formula; symmetry; case; functional; remark; result
Ag1 Mg6 Sn1; P4/mmm; -; HSE03; doubtful; density of electronic states g(E) within roughly 0.2 eV on either side of the Fermi level 0.382 states/eV per atom
NbRuRhPt; Pmmm; -; r2SCAN-L; -; "density of electronic states g(E) within roughly 0.2 eV on either side of the Fermi level 0.572 states/eV per atom; average Fermi velocity 5.015 10⁵ m/s"
ordered RuGe0.2Si0.8; P4/mmm; -; GGA-PBEsol; -; "density of electronic states g(E) within roughly 0.2 eV on either side of the Fermi level 0.100 states/eV per atom; Hill-averaged shear modulus GH 114.3 GPa; Young's modulus (Voigt–Reuss–Hill average) 300.5 GPa; stiffness matrix element C11 516.1 GPa; stiffness matrix element C12 148.8 GPa; stiffness matrix element C13 150.7 GPa"
Ag1 La1 Te1; P4/nmm; -0.75% uniaxial strain along [100]; GGA-PBEsol; -; "density of electronic states g(E) within roughly 0.2 eV on either side of the Fermi level 0.265 states/eV per atom; E_strain 0.189 meV per atom; tension-positive uniaxial stress -0.269 GPa"
Al1 Cu2 Nb3; P4/mmm; -; r²SCAN; -; "density of electronic states g(E) within roughly 0.2 eV on either side of the Fermi level 0.615 states/eV per atom; free-carrier plasma energy averaged over all directions 5.146 eV; bare in-plane plasma frequency ωp,ab 6.107 eV; intraband plasma frequency ωp (E ∥ c) 2.198 eV; mean ρ0 × λ over crystal directions 10.75 10⁻¹⁶ Ω m²; product of resistivity and electron mean free path in the ab plane 7.720 10⁻¹⁶ Ω m²"
Ga3 Mg2 Ru1; R-3m; -; r²SCAN; -; "density of electronic states g(E) within roughly 0.2 eV on either side of the Fermi level 0.366 states/eV per atom; free-carrier plasma energy averaged over all directions 4.502 eV; bare in-plane plasma frequency ωp,ab 4.717 eV; intraband plasma frequency ωp (E ∥ c) 4.038 eV; mean ρ0 × λ over crystal directions 15.43 10⁻¹⁶ Ω m²; product of resistivity and electron mean free path in the ab plane 14.07 10⁻¹⁶ Ω m²"
Nb2Mo4IrPt; Pmmm; -; rMS-RPBEl; -; density of electronic states g(E) within roughly 0.2 eV on either side of the Fermi level 1.125 states/eV per atom
InVO2; R-3m; +4.5% shear strain between [0001] and [1-100]; r²SCAN; -; "density of electronic states g(E) within roughly 0.2 eV on either side of the Fermi level 0.521 states/eV per atom; average Fermi velocity 1.953 10⁵ m/s; spin polarization ratio near the Fermi energy 78.14 %; highest spin magnetic moment among all atomic sites 1.547 Bohr magnetons; E_strain 2.708 meV per atom; shear stress component 1.452 GPa"